Q: What does DD-PBE0 on HSE06 geometries give for a pair made of a vacancy on the Mg sublattice and O-site N in magnesium monoxide (MgO) (charge -2, spin 1/2, about C4v symmetry, nucleus: Mg with 5 O at 2.07 to 2.11 Å and 1 N at 2.10 Å, 2.1 Å from the atom with the most spin)?
A: The magnesium-25 quadrupole coupling constant eQV_zz/h is 1.18 MHz and the net unpaired spin inside the atomic Voronoi polyhedron is 0.058 electrons.